body-centered cubic niobium, migration of the niobium vacancy, path: a nearest-neighbour hop
functional: DFT-PBEsol
remark: this method makes the host too soft in shear; an unconfirmed saddle; this method missed its lab check
biaxial strain sensitivity of the activation energy for migration, (110) plane, tension positive, signed minimum over orientations: -72 meV/%
dE_m/dε for in-plane biaxial strain, (110) plane (ε > 0 in tension, max. over orientations): 74 meV/%
strain sensitivity of the diffusion (migration) barrier, ∂Em/∂ε, uniaxial stress along [100], tension positive: 0 meV/%